{"compound": "LiCa4Ga6Al6", "space_group": "Im-3m", "method": "DFT-r2SCAN", "crystal density [g/cc]": 3.67, "formation energy ΔE_cp relative to the most competing phases [meV/atom]": 138, "E_coh per atom [eV atom⁻¹]": 3.14, "density of states at the Fermi level [per eV per atom]": 0.49}
{"compound": "Au3Sn", "space_group": "Pm-3m", "method": "r2SCAN+rVV10", "crystal density [g/cc]": 15.77, "E_coh per atom [eV atom⁻¹]": 3.70, "density of states at the Fermi level [per eV per atom]": 0.338}
{"compound": "tantalum phosphide (TaP)", "space_group": "P-6m2", "method": "DFT-r2SCAN", "crystal density [g/cc]": 11.15, "formation energy ΔE_cp relative to the most competing phases [meV/atom]": 5, "E_coh per atom [eV atom⁻¹]": 6.69, "density of states at the Fermi level [per eV per atom]": 0.14, "measured": "TaP (I41md): density 11.1 g/cm³ (given as specific gravity)"}
{"compound": "In2Na9KO8", "space_group": "Pnma", "method": "DFT-r2SCAN", "crystal density [g/cc]": 3.41, "formation energy ΔE_cp relative to the most competing phases [meV/atom]": 7, "E_coh per atom [eV atom⁻¹]": 3.46}